| crystal | case | theory | remark | segregation energy at the most stable site, relative to a substitutional site in bulk Ir (negative = favorable segregation) [eV] |
|---|---|---|---|---|
| Si solute at the Σ9(221)[1-10] STGB in fcc Ir | Γ = 1/0.89 atoms/nm² | RPBE | the same calculation in r2SCAN missed its lab check | -0.67 |